DFT results

Calculations on C on N's site next to Ti on Si's site in β-Si3N4 (P63/m) (charge -1, on the N site with 3 Si at 1.73 to 1.74 Å) with DFT-r2SCAN yield a N Bader charge (mean of 2 atoms, 3.6 Å from defect centre) of -2.31 e and a QTAIM charge of a single N atom 3.9 Å away from the defect centre of -2.32 e.

With r2SCAN on r2SCAN+rVV10 geometries, we obtain for an N atom (in C6H18N3Ti; bonded to 2 C and Ti) of the adsorbed product of the step Ti(NMe2)4 → Ti(NMe2)3* + NMe2* on bare Ru(0001) (coverage 0.99 per nm²) (remark: the product may have lower forms; the hole is probably overscreened in this small cell) a Q_Bader of N (final state, incl. core-hole charge) of -1.19 e and a number of electrons gained by the adsorbate on core-hole formation from Bader analysis, which overestimates the charge transfer of 0.75.

Calculations on substitutional Sn on the Si site (Sn_{Si}) in sinoite (Si2N2O) (charge state 0) with DFT-r2SCAN yield a QTAIM charge of a single N atom 3.6 Å away from the defect centre of -2.31 e, a QTAIM charge of a single N atom 4.5 Å away from the defect centre of -2.30 e, a QTAIM charge of a single Si atom 4.5 Å away from the defect centre of 3.12 e and a QTAIM charge of a single N atom 5.0 Å away from the defect centre of -2.31 e.

Calculations on an N atom (bonded to 2 Si of the surface) of reacted NF3 (split into N (on Si) and 3 × F (on Si)) on Si(100)-(2×1), with one Cl on each dimer atom (coverage 0.85 per nm²) with r2SCAN on r2SCAN+rVV10 geometries (remark: other products may be lower) yield an initial-state Bader charge of N (no core hole) of -2.04 e, a Q_Bader of N (final state, incl. core-hole charge) of -1.62 e and a number of electrons gained by the adsorbate on core-hole formation from Bader analysis, which overestimates the charge transfer of 0.58.

With r2SCAN on r2SCAN+rVV10 geometries, we obtain for an N atom (in a molecule with no bond to the surface; bonded to 3 H; accepting an H bond from O, donating an H bond to O) of intact adsorbed NH3 on silanol-terminated SiO2 (α-cristobalite, (101) face) with 4.9 single ≡Si–OH sites per nm² (surface coverage 0.61 nm⁻²) an initial-state Bader charge of N (no core hole) of -1.26 e, a Q_Bader of N (final state, incl. core-hole charge) of -1.25 e and a number of electrons gained by the adsorbate on core-hole formation from Bader analysis, which overestimates the charge transfer of 0.12.

Calculations on a surface N atom (bonded to 3 Al, and to Hf of the adsorbate; level with the adsorbate-free surface's top heavy atom; one of 2 alike) beside intact adsorbed HfCl4 on pristine AlN(10-10) (surface coverage 1.08 nm⁻²) with r2SCAN on r2SCAN+rVV10 geometries yield an initial-state Bader charge of N (no core hole) of -2.13 e and a Q_Bader of N (final state, incl. core-hole charge) of -1.64 e.

Calculations on the O-vacancy pair (O_{N}–V_{Ga}) in wurtzite GaN (P63mc) (charge -2, atom: N with 3 Ga at 1.85 Å, 2.1 Å from the defect) with DFT-r2SCAN yield a ground-state partial charge on nitrogen from Bader analysis of -1.58 e and a defect-induced change in the Bader charge on nitrogen of 0.03 e.

Calculations on an N atom (in C6H16NSi; bonded to 2 C and Si) of reacted SiH3(NiPr2) (split into C6H16NSi (on O) and H (on Mo)) on Mo(110), with half a layer of O in threefold hollows (2×1) (coverage 0.89 per nm²) with r2SCAN on r2SCAN+rVV10 geometries (remark: other products may be lower; the hole is probably overscreened in this small cell) yield a Q_Bader of N (final state, incl. core-hole charge) of -1.34 e and a number of electrons gained by the adsorbate on core-hole formation from Bader analysis, which overestimates the charge transfer of 0.26.

With DFT-r2SCAN, we obtain for a N interstitial defect (N_{i}) in cubic Cu (Fm-3m) (energetically preferred site, N with 6 neighboring Cu) a q_Bader(N) of -1.18 e and a V_Bader(N) of 8.3 Å3.

Calculations on a surface N atom (bonded to 5 Ti, and to Ru of the adsorbate; 0.1 Å below the adsorbate-free surface's top heavy atom) beside intact adsorbed (benzene)(1,3-cyclohexadiene)ruthenium on pristine TiN(100) (surface coverage 0.86 nm⁻²) with r2SCAN on r2SCAN+rVV10 geometries (remark: partly dissociated, with a bond stretched by over 18%) yield an initial-state Bader charge of N (no core hole) of -1.67 e and a Q_Bader of N (final state, incl. core-hole charge) of -1.43 e.

With r2SCAN on r2SCAN+rVV10 geometries, we obtain for an N atom (in C6H18N3Si; bonded to 2 C and Si, and to Ru of the surface) of reacted SiH(NMe2)3 (split into C6H18N3Si (on Ru) and H (on Ru)) on pristine RuAl(110) (surface coverage 1.00 nm⁻²) (remark: other products may be lower) an initial-state Bader charge of N (no core hole) of -1.40 e, a Q_Bader of N (final state, incl. core-hole charge) of -1.28 e and a number of electrons gained by the adsorbate on core-hole formation from Bader analysis, which overestimates the charge transfer of 0.67.

Calculations on an N atom (bonded to 2 C, and to Si of the surface) of intact adsorbed pyridine on (100)-oriented Si0.5Ge0.5 with a bare surface (tilted dimers, p(2×2) superstructure) (surface coverage 0.82 nm⁻²) with r2SCAN on r2SCAN+rVV10 geometries (remark: one random arrangement of the alloy) yield an initial-state Bader charge of N (no core hole) of -1.54 e.

Calculations on an N atom (bonded to 3 F) of gaseous nitrogen trifluoride (NF3) (isolated molecule) with r2SCAN on r2SCAN+rVV10 geometries yield an initial-state Bader charge of N (no core hole) of 0.90 e and a Q_Bader of N (final state, incl. core-hole charge) of 0.66 e.

Calculations on N bound to the Ir vacancy in cubic IrAl (Pm-3m) (N with 4 Al and 1 Ir neighbors) with DFT-r2SCAN (remark: the real crystal is probably full of vacancies, unlike this ideal one) yield a q_Bader(N) of -2.12 e and a V_Bader(N) of 12.5 Å3.

With r2SCAN on r2SCAN+rVV10 geometries, we obtain for an N atom (in C7H12HfNO; bonded to 2 C and Hf, and to Hf of the surface) of the adsorbed product of the step O-Hf(C5H5)(NMe2)2* + H2O → O-Hf(C5H5)(NMe2)(OH)* + HNMe2 (earlier: HfCp(NMe2)3 binds at O-H and loses NMe2 as HNMe2) on hydroxylated monoclinic HfO2(-111), with 2.3 terminal OH and 2.3 bridging OH per nm² (coverage 0.76 per nm²) (remark: the product may have lower forms) an initial-state Bader charge of N (no core hole) of -1.29 e, a Q_Bader of N (final state, incl. core-hole charge) of -1.21 e and a number of electrons gained by the adsorbate on core-hole formation from Bader analysis, which overestimates the charge transfer of 0.21.

Calculations on an N atom (bonded to 2 C and Zr) of intact adsorbed Zr(NMe2)4 on bare CoSi2(111), ending in a Si-Co-Si trilayer (coverage 0.91 per nm²) with r2SCAN on r2SCAN+rVV10 geometries yield an initial-state Bader charge of N (no core hole) of -1.28 e.

Calculations on an N atom (in C11H24HfN3; bonded to 2 C and Hf; N-C 1.44 to 1.45 Å, N-Hf 2.01 Å) of reacted HfCp(NMe2)3 (turned into C11H24HfN3 (with H from the slab, on O)) on hydroxylated anatase TiO2(001) surface (4.7 terminal OH/nm²) (surface coverage 0.78 nm⁻²) with r2SCAN on r2SCAN+rVV10 geometries (remark: the real surface's full reconstruction is left out; other products may be lower) yield an initial-state Bader charge of N (no core hole) of -1.27 e, a Q_Bader of N (final state, incl. core-hole charge) of -1.19 e and a number of electrons gained by the adsorbate on core-hole formation from Bader analysis, which overestimates the charge transfer of 0.10.

Calculations on an N atom (in C10H28N5Ta; bonded to 2 C and Ta; N-C 1.32 to 1.47 Å, N-Ta 2.23 Å) of reacted Ta(NMe2)5 (split into C10H28N5Ta (on Ir and O) and 2 × H (on Ir)) on Ir(111) slab with a p(2×2) array of O adatoms in threefold fcc positions (¼ monolayer) (surface coverage 0.98 nm⁻²) with r2SCAN on r2SCAN+rVV10 geometries (remark: other products may be lower) yield an initial-state Bader charge of N (no core hole) of -1.33 e, a Q_Bader of N (final state, incl. core-hole charge) of -1.26 e and a number of electrons gained by the adsorbate on core-hole formation from Bader analysis, which overestimates the charge transfer of 0.75.

With r2SCAN on r2SCAN+rVV10 geometries, we obtain for an N atom (in C8H23N4Ti; bonded to 2 C and Ti, and to W of the surface; one of 3 alike) of reacted Ti(NMe2)4 (split into C8H23N4Ti (on W) and H (on W)) on uncovered (110) face of tungsten (surface coverage 0.88 nm⁻²) (remark: other products may be lower) an initial-state Bader charge of N (no core hole) of -1.31 e, a Q_Bader of N (final state, incl. core-hole charge) of -1.24 e, a number of electrons gained by the adsorbate on core-hole formation from Bader analysis, which overestimates the charge transfer of 0.79 and an initial-state N 1s CLS range over like atoms (max − min) of 0.45 eV.